First-principles data

monoclinic Cd$_2$Na$_2$RbCsO$_4$ [No. 5], under biaxial strain of +1.2% in the (001) plane; r²SCAN; calculated minimum direct energy gap: 1.780 eV